| Crystal | Symmetry | System | Method | Calculated band gap [eV] |
|---|---|---|---|---|
| InAl3As3Sb | Cm | - | LDA | 0.6 |
| Ca2RhGeSn | C2/m | (010) surface, 6.6 Å film | PBEsol | 0.0 |